PET-OMAD-S+D3(BJ) (machine-learned potential) gives HfSSe in P3m1 (+2% biaxial strain in the (0001) plane, other dimensions held) a lowest zone-center optical phonon frequency (negative if imaginary) of 109.8 cm-1. r²SCAN predicts that RbNb4O5F in P4/mmm has a formation energy per atom of -2.59 eV per atom.